| Crystal | Symmetry | System | experiment | Method | Remark | Result |
|---|---|---|---|---|---|---|
| PtPd6Ag | Fm-3m | - | - | EAM (force field) | - | volume per atom 15 Å³/atom |
| L12 TiIr3 | Pm-3m | -2% biaxial strain in the (111) plane | - | optB88-vdW | - | D(E) averaged from about 0.2 eV below to about 0.2 eV above EF 0.654 states/eV per atom; average vF 5.039 10⁵ m/s |
| Pb4CdSTe4 | R-3m | - | - | r2SCAN meta-GGA | - | lowest Γ-point phonon frequency excluding acoustic modes (imaginary reported as negative) 24.64 cm⁻¹ |
| WSnS2Te2 | C2 | - | - | DFT (PBEsol) | - | heat of formation -0.1 eV per atom |
| C | Fd-3m | +3% shear strain between [110] and [001] | - | DFT-LDA | - | strain-induced change in total energy 9.162 meV per atom; τ_shear 17.58 GPa |
| Ni5Cu | P4/mmm | - | - | PBEsol+SOC | - | D(E) averaged from about 0.2 eV below to about 0.2 eV above EF 1.520 states/eV per atom; maximum spin magnetic moment on a single atom 0.638 μ_B; maximum on-site orbital magnetic moment (absolute value) 0.048 μ_B |
| δ-WN | P-6m2 | - | - | DFT-LDA | - | D(E) averaged from about 0.2 eV below to about 0.2 eV above EF 0.475 states/eV per atom; average vF 7.548 10⁵ m/s |
| WMo2S4Te2 | Cm | +2% uniaxial strain along [010], other dimensions held | - | r²SCAN+D3(BJ) | without LO-TO splitting | highest-frequency Γ mode without LO–TO splitting 425 cm⁻¹ |
| Hg2Zn2SeS3 | C2 | - | - | r²SCAN+D3(BJ)-ATM | - | electron effective mass m* 0.10 mₑ |
| ScNb2B6 | P6/mmm | - | - | HSE06 hybrid DFT | - | D(E) averaged from about 0.2 eV below to about 0.2 eV above EF 0.188 states/eV per atom |
| IrNi5 | Cmmm | - | - | DFT-LDA | - | magnetic moment 0.4 μB/atom |
| SiC | Imm2 | ε_biax = +1.5% in the (001) plane | unstrained SiC (3C, F-43m): smallest direct gap = 6.0 eV (298 K) | DFT (PBEsol) | doubtful: the gap is so narrow that the bands may be crossed or inverted | computed smallest direct gap 1.433 eV |